Computed values

bare hexagonal La2O3(0001), surface O atom (bonded to 3 La, and to Si of the adsorbate; 0.5 Å above the adsorbate-free surface's top heavy atom) beside reacted SiH2I2 (split into H2ISi (on La and O) and I (on La)), coverage 0.83 per nm²; HSE06 ΔSCF on r²SCAN+rVV10 geometries (remark: its lab check passed, but had no case like this; other products may be lower; a little less sure, as it converged slowly); O 1s core-level binding energy (CLBE, from the surface's pre-adsorption vacuum level, aligned to one measured peak): 535.60 eV
clean (-111)-oriented monoclinic HfO<sub>2</sub> surface, surface O atom (bonded to 2 Hf, and to C of the adsorbate; level with the adsorbate-free surface's top heavy atom) beside intact adsorbed CF3COOH, adsorption density 0.76 nm⁻²; PBEsol ΔSCF on r²SCAN+rVV10 geometries (remark: its lab check passed, but had no case like this; at best metastable, as a reacted form is lower; a bond of the surface opens); O 1s core-level binding energy (CLBE, from the surface's pre-adsorption vacuum level, aligned to one measured peak): 537.20 eV; O 1s relative binding energy (substrate line set to zero): 1.55 eV
amorphous SiO2 with 4.1 OH per nm², O atom (in C2H5OSi; bonded to C and Si) of the adsorbed product of the step O-H* + (O)2Si(OEt)2* → (O)3Si(OEt)* + EtOH (earlier: Si(OEt)4 binds at O-H and loses OEt as EtOH, then the grafted group loses OEt as EtOH to another O-H), coverage 0.69 per nm²; r²SCAN ΔSCF on r²SCAN+rVV10 geometries (remark: its lab check passed, but had no case like this; one small patch, and a learned potential made the glass; the surface is metastable, as it has a lower form; the product may have lower forms); O 1s core-level binding energy (CLBE, from the surface's pre-adsorption vacuum level, aligned to one measured peak): 537.81 eV; O 1s relative binding energy (substrate line set to zero): -0.39 eV; initial-state O 1s chemical shift referenced to the substrate signal: -0.53 eV; final-state term of ΔE<sub>B</sub>(O 1s) relative to the substrate peak: 0.14 eV
AlN(0001) with three OH and one H<sub>2</sub>O per four outermost Al atoms, one on each, surface O atom (bonded to H and Al; accepting an H bond from O, donating an H bond to Cl; 0.1 Å below the adsorbate-free surface's top heavy atom) beside reacted SiH2Cl2 (split into ClH2Si (on O) and Cl (with no bond to the surface)), adsorption density 1.00 nm⁻²; HSE06 ΔSCF on r²SCAN+rVV10 geometries (remark: its lab check passed, but had no case like this; the slab has an unscreened polarization field; the surface is metastable, as it has a lower form; the slab's own field lowers the top's lines by roughly 0.55 eV against the substrate's; other products may be lower); O 1s core-level binding energy (CLBE, from the surface's pre-adsorption vacuum level, aligned to one measured peak): 535.92 eV
clean wurtzite ZnO(10-10), surface O atom (bonded to 3 Zn, and to Al of the adsorbate; 0.8 Å below the adsorbate-free surface's top heavy atom) beside the adsorbed product of the step AlMe2* → AlMe* + Me* (earlier: AlMe3 monomer dissociates at its bond to Me), adsorption density 0.75 nm⁻²; HSE06 ΔSCF on r²SCAN+rVV10 geometries (remark: its lab check passed, but had no case like this; the product may have lower forms); O 1s core-level binding energy (CLBE, from the surface's pre-adsorption vacuum level, aligned to one measured peak): 536.02 eV; O 1s relative binding energy (substrate line set to zero): 0.65 eV
amorphous InGaZnO<sub>4</sub> with a surface OH density of 6.9 nm⁻², surface O atom (bonded to Zn and Ga, and to Ta of the adsorbate; 0.5 Å below the adsorbate-free surface's top heavy atom) beside the adsorbed product of the step O-H* + O-Ta(NMe2)4* → (O)2Ta(NMe2)3* + HNMe2 (earlier: Ta(NMe2)5 binds at O-H and loses NMe2 as HNMe2), adsorption density 0.86 nm⁻²; HSE06 ΔSCF on r²SCAN+rVV10 geometries (remark: its lab check passed, but had no case like this; one small patch, and a learned potential made the glass; the surface is metastable, as it has a lower form; the product may have lower forms); O 1s core-level binding energy (CLBE, from the surface's pre-adsorption vacuum level, aligned to one measured peak): 535.70 eV; O 1s relative binding energy (substrate line set to zero): 1.17 eV
hydroxylated monoclinic ZrO<sub>2</sub> (-111) facet with 4.5 μ-OH groups per nm², O atom (bonded to C, and to Zr of the surface) of intact adsorbed RuCpEt(CO)2, adsorption density 0.75 nm⁻²; PBEsol ΔSCF on r²SCAN+rVV10 geometries (remark: its lab check passed, but had no case like this); O 1s core-level binding energy (CLBE, from the surface's pre-adsorption vacuum level, aligned to one measured peak): 538.52 eV; O 1s relative binding energy (substrate line set to zero): 3.69 eV
bare (10-10) β-Si<sub>3</sub>N<sub>4</sub>, O atom (bonded to O, and to Si of the surface; one of 2 alike) of intact adsorbed O3, adsorption density 0.76 nm⁻²; HSE06 ΔSCF on r²SCAN+rVV10 geometries (remark: its lab check passed, but had no case like this; a bond of the surface opens; less sure, as electrons probably drifted into a level that the hole pulls down); O 1s core-level binding energy (CLBE, from the surface's pre-adsorption vacuum level, aligned to one measured peak): 538.47 eV
clean (0001) face of Al<sub>2</sub>O<sub>3</sub> in the alpha phase, surface O atom (bonded to 3 Al, and to C of the adsorbate; level with the adsorbate-free surface's top heavy atom) beside intact adsorbed C2H2, adsorption density 0.73 nm⁻²; r²SCAN ΔSCF on r²SCAN+rVV10 geometries; O 1s core-level binding energy (CLBE, from the surface's pre-adsorption vacuum level, aligned to one measured peak): 537.06 eV; O 1s relative binding energy (substrate line set to zero): 1.72 eV; initial-state O 1s chemical shift referenced to the substrate signal: 1.49 eV; final-state term of ΔE<sub>B</sub>(O 1s) relative to the substrate peak: 0.23 eV
amorphous Ta2O5 with 4.7 OH per nm², surface O atom (bonded to Ta, and to Al of the adsorbate; 1.2 Å below the adsorbate-free surface's top heavy atom) beside the adsorbed product of the step O-H* + O-AlEt2* → (O)2AlEt* + C2H6 (earlier: AlEt3 monomer binds at O-H and loses Et as C2H6), coverage 0.79 per nm²; HSE06 ΔSCF on r²SCAN+rVV10 geometries (remark: its lab check passed, but had no case like this; one small patch, and a learned potential made the glass; the surface is metastable, as it has a lower form; the product may have lower forms); O 1s core-level binding energy (CLBE, from the surface's pre-adsorption vacuum level, aligned to one measured peak): 534.66 eV; O 1s relative binding energy (substrate line set to zero): -0.66 eV
hydroxylated anatase TiO<sub>2</sub>(001) surface (4.7 terminal OH/nm²), O atom (in C3H8O2Ti; bonded to H and Ti; accepting an H bond from O, donating an H bond to O) of the adsorbed product of the step (O)2Ti(OiPr)2* + H2O → (O)2Ti(OH)(OiPr)* + iPrOH (earlier: Ti(OiPr)4 binds at O-H and loses OiPr as iPrOH, then the grafted group loses OiPr as iPrOH to another O-H), adsorption density 0.78 nm⁻²; HSE06 ΔSCF on r²SCAN+rVV10 geometries (remark: its lab check passed, but had no case like this; the real surface's full reconstruction is left out; the product may have lower forms); O 1s core-level binding energy (CLBE, from the surface's pre-adsorption vacuum level, aligned to one measured peak): 536.59 eV; O 1s relative binding energy (substrate line set to zero): 0.83 eV
fluorinated bixbyite In2O3(111), with 3.4 bridging F per nm², surface O atom (bonded to H and 3 In; 0.7 Å below the adsorbate-free surface's top heavy atom) beside reacted HCl (split into Cl (on In) and H (on O)), coverage 0.56 per nm²; PBEsol ΔSCF on r²SCAN+rVV10 geometries (remark: its lab check passed, but had no case like this; other products may be lower); O 1s core-level binding energy (CLBE, from the surface's pre-adsorption vacuum level, aligned to one measured peak): 538.13 eV; O 1s relative binding energy (substrate line set to zero): 2.55 eV